Calculated properties

According to SevenNet-l3i5 (machine-learned potential), ordered In0.4Ga0.6Sb (space group R3m, no. 160) (-1% equibiaxial strain in (0001)) has an energy relative to the unstrained cell of 1.271 meV/atom and a mean in-plane stress, positive in tension of -0.620 GPa. According to DFT (PBE), A-type yttrium(III) oxide has a lattice constant a of 3.670 Å, a lattice constant c of 5.898 Å, a density of 5.451 g/cm³, a mean distance to the nearest neighbour of 2.280 Å and a shortest distance from Y to another atom of 2.205 Å. In the lab, Y2O3 (cubic, Ia-3) shows a density of 5.03 g/cm³ (X-ray density). According to DFT (PBEsol), ordered Hg0.5Zn0.5S (space group P3m1, no. 156) (-0.5% equibiaxial strain in (10-10)) has a theoretical smallest direct gap of 0.394 eV. According to DFT (LDA), hexagonal FeTe (space group P63/mmc) (started as Pnma) (remark: doubtful: it includes the strain energy of another functional's geometry) has an energy relative to the P63/mmc structure of -1.23 meV/atom.